Simulation summary

[Rh(CH₃N₅)(OH)(H₂O)₄]²⁺(aq), octahedral, singlet, ligand bound by 1 ring N, protonated at ring N; ligand, in any protonation state: 5-aminotetrazolate / B3LYP-D4/C-PCM with 12 explicit outer waters / average Rh–N bond distance to the ligand ring: 2.009 Å / average Rh–OH bond length: 2.009 Å / Rh–water bond distance (avg.): 2.075 Å / number of solute–outer water hydrogen bonds with the solute as donor: 11 / nHB accepted from outer-shell waters: 3